DFT results

x = 1.5 composition of a-SiOₓ modeled by Si44O66, one HF molecule, site of lowest insertion energy in one supercell, nearest atom of the unperturbed glass 2.63 Å from its center, tightest contact H–O 1.70 Å, thermal motion neglected by r2SCAN+rVV10 (remark: the glass is a bond-switching model) → ω_harm of the guest (highest mode, fixed host) 3570 cm^-1, guest harm. vib. freq. (2nd highest, glass fixed) 760 cm^-1, 3rd highest harmonic frequency from the guest-only partial Hessian 610 cm^-1, 4th highest harmonic frequency from the guest-only partial Hessian 170 cm^-1, 5th highest harmonic frequency from the guest-only partial Hessian 90 cm^-1, 6th highest harmonic frequency from the guest-only partial Hessian 50 cm^-1